Formula & Case & Functional & Remark & I 3d5/2 binding energy (referenced to the Fermi level, calibrated to one measured line) [eV] \\
\hline
(111)-oriented TiN with one NH on every N site of the next growth layer & I atom (bonded to Hf; accepting an H bond from N; one of 4 alike) of intact adsorbed HfI4, areal coverage of 1.08 per square nanometer & RPBE ΔSCF on r2SCAN+rVV10 geometries & its lab check passed, but had no case like this; an idealized termination & 618.65 \\